DFT results

SrSbF5 in Pbcm by r2SCAN+rVV10 → shear modulus G 22 GPa, Young's modulus of elasticity 58 GPa